Ce$_{6}$IrO$_{12}$ (R$\bar{3}$, no. 148) was studied in PBEsol+SOC, where its net magnetic moment μ equals 0.14 μB/atom.